ZrSi2(001)/YCuS2(101) stack, coincidence cell 2 / r²SCAN+rVV10 with HSE06 band edges (remark: this method failed a lab check: a barrier's change between two metals on one substrate) / ΦBn 0.766 eV / ΦBp 1.89 eV
PbS(110) deposited on ZnGeAs2(101) / r²SCAN+rVV10 / interfacial work of separation 0.658 J m-2 / smallest cross-interface atomic separation 2.29 Å / potential step due to the interface dipole -0.460 eV